Computed values

When the reaction MoN(CO)* → Mo(CO)* + N* on Mo(110) is calculated with RPBE//rev-vdW-DF2, the ETS − EIS, with the adsorbed reactant as initial state is 0.70 eV.
When the H-elimination step cyclo[CH(CH₃)CH₂CH₂CH₂CH₂]* → cyclo[C(CH₃)CH₂CH₂CH₂CH₂]* + H* on an Ir(211) slab is calculated with RPBE//rev-vdW-DF2 (remark: the reactant is unbound in this method, so this means little), the ETS − EIS, with the adsorbed reactant as initial state is 0.77 eV.